DFT results

When a Zn atom (bonded to 3 O at 2.00 to 2.07 Å and 1 S at 2.56 Å; bonded to the added S; 2.7 Å into the amorphous InGaZnO4 from the interface) at an O vacancy with added S (charge 0; 1.5 Å into the amorphous InGaZnO4 from the interface) in a stack of amorphous InGaZnO₄ capped with amorphous SiO₂ is calculated with HSE (remark: one small model of the interface), the intrinsic-atomic-orbital (IAO) charge of Zn (ground state) is 1.48 e.